Computed values

| formula | symmetry | functional | polar well depth [meV/atom] | polarization switching barrier [meV/atom] |
|---|---|---|---|---|
| orthorhombic BiBr<sub>2</sub>F | Immm | vdW-DF-cx | 0.0 | 0.0 |